Simulation summary

tetragonal Sr₂RhCdN in P4/mmm was studied in WC, where its volume per atom equals 21.8 A^3/atom.
Within PET-OMAD-S (machine-learned potential), W2Co2NiRh in C2 is found to have a volume per atom of 12.5 A^3/atom.
Within HISS+SOC, tetragonal Ta₄Cu in I4/m is found to have a computed bandgap energy of 0.00 eV.
Within mBEEF, tetragonal CaMgZnSi₂ in I-4m2 is found to have an electronic density of states near the Fermi level (within about 0.2 eV) of 0.196 states/eV per atom.
Within vdW-DF-cx, cubic LuCuO₃ in Pm-3m is found to have an electronic density of states near the Fermi level (within about 0.2 eV) of 0.199 states/eV per atom.
trigonal Zr₅S₄Se₆ in P3m1 was studied in MS0 (remark: doubtful: it includes the strain energy of another functional's geometry), where its ΔEf equals -1.53 eV atom⁻¹.
C12H12N2O2 in P-1 (at 3 GPa) was studied in HSE06+D3, where its volume per atom equals 8.0 A^3/atom.
Within DFT (r2SCAN), rhombohedral NaGaTe₂ in R-3m (lattice fixed to that of NaScTe₂) is found to have a nearest-neighbor distance averaged over all atoms of 2.991 Å and a mean distance between the gallium site and the 6 closest atoms of 2.898 Å.
trigonal BeCdHgSe₃ in P3m1 (-1% isotropic strain within the (0001) plane) was studied in DFT-PBEsol, where its computed bandgap energy equals 0.23 eV.
SrMg2InGe in I4mm (at 3 GPa) was studied in DFT (r2SCAN), where its relative volume variation equals -5.666 %.
monoclinic Ag₉Cu in C2/m (P = 16 GPa) was studied in DFT-PBEsol, where its volume per atom equals 14.6 A^3/atom.
Within rev-vdW-DF2, monoclinic Te₂O₂SeS in Pm (+1% isotropic strain within the (001) plane) (remark: doubtful: it relaxed to a cell whose proportions differ from the given one's by over 8%) is found to have a volume per atom of 19.3 A^3/atom.
tetragonal Y₂FeAu in P4/mmm (+1.5% biaxial strain parallel to (001), zero out-of-plane strain) was studied in hybrid DFT (HSE06), where its electronic density of states near the Fermi level (within about 0.2 eV) equals 0.432 states/eV per atom, its spin polarization near the Fermi level equals 22.64 % and its maximum site-projected spin moment equals 2.779 Bohr magnetons.
Within AM05, orthorhombic LaZrAgN in Cmcm is found to have a computed bandgap energy of 0.00 eV.
Within DFT-PBEsol, cubic RhPt₃ in Pm-3m (+2.4% biaxial strain parallel to (001), zero out-of-plane strain) (remark: without LO-TO splitting) is found to have a highest Γ-point phonon frequency of 187 cm⁻¹.
Within HSE03, monoclinic Ag₅Pd₃ in P2/m (lattice fixed to that of Ag₅Cu₃) is found to have an electronic density of states near the Fermi level (within about 0.2 eV) of 0.268 states/eV per atom.
Within DFT-PBEsol, orthorhombic TaAu₂Pd in Pmmn (lattice fixed to that of TaPt₂Pd) is found to have an electronic density of states near the Fermi level (within about 0.2 eV) of 0.567 states/eV per atom.
Rh4Cu2In2BC in I4/mmm was studied in HSE12, where its volume per atom equals 13.3 A^3/atom.
monoclinic Co₂Pt₅Ni₃ in C2/m (-0.8% isotropic strain within the (001) plane) was studied in PET-OMat-S (machine-learned potential), where its volume per atom equals 13.3 A^3/atom.
Within DD-RSH-CAM, orthorhombic MgAsP in Pna2₁ is found to have a computed Eg (direct) of 2.395 eV.
monoclinic C₂₆H₁₀F₄S₄ in P2₁/c (P = 1 GPa) was studied in r2SCAN+D3(BJ) (remark: without LO-TO splitting), where its highest Γ-point phonon frequency equals 3249 cm⁻¹.
orthorhombic MgZnS₂ in Pmc2₁ was studied in DFT-PBEsol, where its volume per atom equals 20.9 A^3/atom.
Within DFT (r2SCAN), orthorhombic Ti₂CrSi₆ in C222 is found to have a ΔEf of -0.38 eV atom⁻¹.
orthorhombic Ti₂W₃O₁₂ in Pbcn (lattice fixed to that of In₂W₃O₁₂) was studied in r2SCAN+D3(BJ)-ATM, where its electronic density of states near the Fermi level (within about 0.4 eV) equals 0.231 states/eV per atom, its spin polarization near the Fermi level equals 84.69 % and its maximum site-projected spin moment equals 0.685 Bohr magnetons.